Calculated properties

With PBE, we obtain for the (110) surface of Heusler MnNi2Sb (Fm-3m) (8.4 Å film) a N(E) within ~0.2 eV of EF of 0.634 states/eV per atom, a spin polarization near EF of -9.04 % and a maximum local spin moment of 3.834 μ_B.
With PBE, we obtain for neutral V(Cd) (site 2 of 2) in ordered Cd₀.₇₅Zn₀.₂₅S (P4̄2m, no. 111) (-0.5% biaxial strain in the (001) plane, 32-atom supercell) (remark: doubtful: the moment doesn't fit the electron count, so bands are partly filled on this k-mesh) a total spin moment ms of the cell of 0.888 μ_B and a maximum local spin moment of 0.162 μ_B.
Calculations on a neutral In vacancy (site 1 of 2) in In2Ga3Al3N8 (Pm) (32-atom cell, from the pure elements) with PBE+D3(BJ) (remark: doubtful: it includes the strain energy of another functional's geometry) yield a ΔEf of 5.4 eV.
Calculations on Au₃Cu₃In₂Sn (P3m1, no. 156) with LDA (remark: doubtful: it relaxed to a cell whose proportions differ from the given one's by over 8%) yield a mean atomic volume of 17 Å³ per atom.
Calculations on In6AlGaTe7S (Cm) with PBE yield a c of 6.927 Å, a lattice parameter β (conventional cell) of 90.09 degrees, a mean separation ⟨d⟩ between gallium and its 4 closest neighbors of 2.688 Å and a mean separation ⟨d⟩ between aluminum and its 4 closest neighbors of 2.669 Å.
With SevenNet-0+D3(BJ) (machine-learned potential), we obtain for N(O) (4-fold site) in NaLiNb₂O₆ (R3, no. 146) (1 of 24 replaced) an energy of substitution of 4.9 eV.
Calculations on a two-dimensional (2D) nanosheet of ordered W₀.₅Mo₀.₅Se₂ (Pmma, no. 51) (layer count 1) with PBE (remark: doubtful: it includes the strain energy of another functional's geometry) yield a formation energy per atom of -0.6 eV/atom.
Calculations on a thin (110)-oriented layer of potassium chloride (KCl) (around 9 Å in thickness) with HSE06@PBE yield a valence band maximum below the vacuum level of 6.9 eV.
With PBEsol, we obtain for a (100)-oriented surface of orthorhombic Ag₃Sn (film thickness 9.6 Å) a work function φ of 4.5 eV.
With HSE06@PBE, we obtain for a sheet of HfZrP2Cl2 (remark: doubtful: the step to a band edge, which was taken from another method's bands, may not hold here) an electron affinity of 4.2 eV.
Calculations on a two-dimensional (2D) nanosheet of ordered GeS₀.₅Se₀.₅ (Pmc2₁, no. 26) (layer count 2) with rev-vdW-DF2 yield an energy of cleavage of 0.5 J/m2.
With EAM (force field), we obtain for a (112̄0)-oriented surface of MgAg (R3̄m, no. 166) (film thickness 6.0 Å) a surface formation energy of 0.7 J/m2.
With PBE, we obtain for ordered Sn₀.₅Ge₀.₂₅Si₀.₂₅ (Cm, no. 8) a mixing energy relative to Ge₃Si and Sn₃Si in the R3m structure of 7.849 meV per atom.
Calculations on a (100)-oriented surface of InGa₂PAs₂ (I4̄m2, no. 119) (film thickness 4.0 Å) with HSE06@PBE yield an electron affinity of 3.5 eV.
Calculations on a (112̄0)-oriented surface of ordered CdS₀.₈Se₀.₂ (R3m, no. 160) (film thickness 6.3 Å) with r2SCAN yield a valence band maximum below the vacuum level of 6.1 eV.
With optB88-vdW, we obtain for a (010)-oriented surface of IrPtSi₂ (P2₁/m, no. 11) (film thickness 7.1 Å) (remark: doubtful: it includes the strain energy of another functional's geometry) a surface formation energy of 2.0 J/m2.
Calculations on a (112̄0)-oriented surface of Sr₂Cl₂BrI (R3m, no. 160) (film thickness 4.8 Å) with PBE yield a surface formation energy of 0.2 J/m2.
Calculations on BaS3 (P-421m) with PBE yield a maximum phonon frequency at Γ (simulation cell) of 448.9 cm⁻¹.
With CHGNet 0.3.0 (machine-learned potential), we obtain for a (100)-oriented surface of Z phase (NbCrN) (film thickness 4.5 Å) a surface formation energy of 1.7 J/m2.
Calculations on a two-dimensional (2D) nanosheet of zirconium nitride chloride (ZrNCl) with HSE06@PBE yield a valence band maximum below the vacuum level of 7.1 eV.
Calculations on a neutral Ga-on-Sb antisite (site 5 of 5) in InGa4Sb5 (Cm) (30-atom cell) with PBE+D3(BJ) (remark: doubtful) yield a total spin moment ms of the cell of 0.398 μ_B and a maximum local spin moment of 0.064 μ_B.
Calculations on Hf₂ZrTiNb₂N₆ (C2, no. 5) with PBEsol yield a mean atomic volume of 11 Å³ per atom.
With PBE, we obtain for FePtNi (P1, no. 1) a cell length a of 2.690 Å, a length of lattice vector b of 4.528 Å, a c of 6.876 Å, a mass density of 13.14 g/cm3, an average nearest-neighbor distance of 2.551 Å and a mean separation ⟨d⟩ between nickel and its 12 closest neighbors of 2.635 Å.
Calculations on the (100) surface of Th2S3-type Ti2O3 (Pnma) (3.9 Å film) with PBE yield an average nearest-neighbor distance of 1.955 Å, a geometric slab thickness excluding atomic radii of 3.809 Å and a min. internuclear distance of 1.858 Å.
With LDA (VWN), we obtain for ZrPtS₂Se₂ (Pm, no. 6) a computed bandgap energy of 0.4 eV.
With HSE06@PBE, we obtain for a two-dimensional (2D) nanosheet of SiH (P3̄m1, no. 164) (layer count 2) a computed bandgap energy of 2.8 eV.
With PBEsol, we obtain for a (001)-oriented surface of sodium antimonite (NaSbO₂) (C2/c, no. 15) (film thickness 10.9 Å) an electron affinity of 3.2 eV.
With optB88-vdW, we obtain for W₂Mo₂Te₅SSe₂ (Cm, no. 8) a computed largest gap near EF of 0.753 eV and a computed energy gap between occupied and unoccupied states of 0.753 eV.
Calculations on Ta(V) (6-fold site) in V₃B₂ (P4/mbm, no. 127) (1 of 18 replaced) with r2SCAN yield a cell length a of 5.734 Å, a c of 3.034 Å, an avg. dopant–NN distance (6 neighbors) of 2.330 Å and a relative change in volume per atom of 1.788 %.
Calculations on ThHf₃Pd₁₂ (P3̄m1, no. 164) with r2SCAN yield a N(E) within ~0.4 eV of EF of 0.170 states/eV per atom and a mixing energy relative to ThPd₃ and HfPd₃ in the P63/mmc structure of 22.30 meV per atom.
Calculations on a (112̄0)-oriented surface of molybdenum phosphide (MoP) (P6̄m2, no. 187) (film thickness 11.3 Å) with LDA yield a N(E) within ~0.2 eV of EF of 0.755 states/eV per atom.
Calculations on a (100)-oriented surface of ordered Ta₀.₂₅Nb₀.₇₅N (Imm2, no. 44) (film thickness 4.4 Å) with r2SCAN yield a N(E) within ~0.2 eV of EF of 0.755 states/eV per atom.